Computed values

cubic Ru3UC [Pm-3m], wavelength: 633, thickness: 10 by PBEsol → mean absorption of a small sphere in water from 400 to 700 nm 8.6 μm² per μm³, mean absorption of a small sphere in water from 700 to 1350 nm 5.1 μm² per μm³, mean ε2 of the transitions between bands from 800 to 2500 nm 47.2
orthorhombic Bi2PtBa2 [Immm], wavelength: 633, thickness: 10 by PBEsol → mean absorption of a small sphere in water from 400 to 700 nm 14.9 μm² per μm³, mean absorption of a small sphere in water from 700 to 1350 nm 3.9 μm² per μm³, mean ε2 of the transitions between bands from 800 to 2500 nm 15.1